Calculated properties

* InGaZnO4 (amorphous, low density, 5.24 g/cm³), 9 O atoms (those within 4 Å of the defect) at interstitial H (charge -1; as H on metal; nearest metals Zn at 1.6 Å, Zn at 1.8 Å, Zn at 3.3 Å, Ga at 3.4 Å and Ga at 3.7 Å): r2SCAN (remark: not checked against measurements; a learned potential made the glass; usually not the lowest form at this charge; without the cell's charged background, about 0.2 eV higher per unit of positive charge) mean O 1s ΔBE (initial state, same atoms, defective minus defect-free) -0.01 eV
* amorphous In-Ga-Zn oxide (In:Ga:Zn = 5:1:6), 11 O atoms (those within 4 Å of the defect) at interstitial H (charge -1; as H on metal; nearest metals Zn at 1.7 Å, Zn at 1.8 Å, Zn at 2.7 Å, Zn at 3.1 Å and Zn at 3.2 Å): r2SCAN (remark: not checked against measurements; a learned potential made the glass; usually not the lowest form at this charge; without the cell's charged background, about 0.2 eV higher per unit of positive charge) mean O 1s ΔBE (initial state, same atoms, defective minus defect-free) -0.09 eV
* a-Al2O3/a-SiO2 stack, model's 55 O atoms bonded to two Si in the amorphous SiO2 in a stack: PBEsol on HSE06 geometries (remark: atoms' shifts narrowly missed their lab check; one small model of the interface; includes this model's interface dipole) mean initial-state O 1s core-level shift (CLS), referenced to the average BE inside the a-Al2O3 0.06 eV, lowest value of the initial-state O 1s core-level shift (CLS) with the mean line inside the a-Al2O3 layer taken as zero -0.55 eV, maximum O 1s binding-energy shift in the initial-state approximation, referenced to the mean in the amorphous Al2O3 interior 1.32 eV
* amorphous indium gallium zinc oxide with an atomic ratio of In:Ga:Zn = 1:1:4, 12 non-hydroxyl O atoms (those within 4 Å of the defect) at interstitial H (charge +1; as a hydroxyl; nearest metals Zn at 2.3 Å, Zn at 2.4 Å, Zn at 2.4 Å, In at 2.5 Å and Zn at 2.6 Å): r2SCAN (remark: not checked against measurements; a learned potential made the glass; includes a lasting rearrangement of the glass; without the cell's charged background, about 0.2 eV higher per unit of positive charge) mean O 1s ΔBE (initial state, same atoms, defective minus defect-free) 0.07 eV
* amorphous indium gallium zinc oxide with an atomic ratio of In:Ga:Zn = 1:2:1, 11 O atoms (those within 4 Å of the defect) at an O vacancy holding one H (charge -1; as H on metal; the missing O was bonded to 1 In and 2 Ga; nearest metals Ga at 1.9 Å, In at 2.5 Å, Ga at 2.7 Å, In at 3.0 Å and In at 3.6 Å): r2SCAN (remark: not checked against measurements; a learned potential made the glass; metals trap two of the electrons, and in HSE06 such forms are almost never as stable as charge +1; includes a lasting rearrangement of the glass; without the cell's charged background, about 0.2 eV higher per unit of positive charge) mean O 1s ΔBE (initial state, same atoms, defective minus defect-free) 0.02 eV
* amorphous ternary oxide containing indium and zinc in a mole ratio of 5 to 1, 10 non-hydroxyl O atoms (those within 4 Å of the defect) at interstitial H (charge +1; as a hydroxyl; nearest metals In at 2.4 Å, In at 2.5 Å, In at 2.6 Å, In at 2.8 Å and In at 3.3 Å): r2SCAN (remark: not checked against measurements; a learned potential made the glass; without the cell's charged background, about 0.2 eV higher per unit of positive charge) mean O 1s ΔBE (initial state, same atoms, defective minus defect-free) 0.07 eV
* amorphous In-Ga-Zn oxide (In:Ga:Zn = 2:1:1), 21 non-hydroxyl O atoms (those within 4 Å of the defect) at an O vacancy holding two H (charge +2; as one H on metal and a hydroxyl; the missing O was bonded to 4 In; nearest metals In at 2.0 Å, In at 2.3 Å, In at 2.4 Å, In at 2.7 Å and In at 3.6 Å): r2SCAN (remark: not checked against measurements; a learned potential made the glass; without the cell's charged background, about 0.2 eV higher per unit of positive charge) mean O 1s ΔBE (initial state, same atoms, defective minus defect-free) 0.20 eV
* amorphous Ga-Zn oxide (Ga:Zn = 5:1), 102 O atoms, defect-free, quenched sample 2: r2SCAN (remark: not checked against measurements; a learned potential made the glass) mean initial-state O 1s BE shift of the 3 atoms with 2 Ga nearest neighbors (vs. the overall O mean) -0.62 eV, mean O 1s core-level binding-energy shift in the initial-state approximation for the 40 sites coordinated by 2 Ga and 1 Zn, referenced to the mean of all O sites -0.13 eV, mean initial-state O 1s BE shift of the 48 atoms with 3 Ga nearest neighbors (vs. the overall O mean) 0.14 eV, mean O 1s core-level binding-energy shift in the initial-state approximation for the 3 sites coordinated by 3 Ga and 1 Zn, referenced to the mean of all O sites 0.13 eV, mean initial-state O 1s BE shift of the 4 atoms with 4 Ga nearest neighbors (vs. the overall O mean) 0.01 eV